RPBE run on substitutional Ta at the Σ5(210)[001] symmetric tilt grain boundary in fcc Cu, boundary area 0.14 nm² per tantalum atom, laterally clamped tension normal to the boundary at 0 K, bicrystal with 30 sites, least width 3.6 Å, boundary spacing 12 Å, clean bicrystal length as gauge length, tension counted positive finished: normal stress (at 0% strain) = -4.0 GPa, normal stress (at 3% strain) = 1.4 GPa, normal stress (at 6% strain) = 5.9 GPa, normal stress (at 9% strain) = 9.5 GPa, normal stress (at 12% strain) = 12.2 GPa, normal stress (at 15% strain) = 14.1 GPa